Calculated properties

HSE run on rhombohedral yttrium oxyfluoride, bromine substitutional on oxygen (remark: this charge state isn't settled) finished: distance from the Br atom to its nearest neighbour, Y (charge -2) = 2.64 Å, displacement of the Br atom from the lattice site (charge -2) = 0.47 Å, distance from the Br atom to its nearest neighbour, Y (charge -3) = 2.64 Å, displacement of the Br atom from the lattice site (charge -3) = 0.48 Å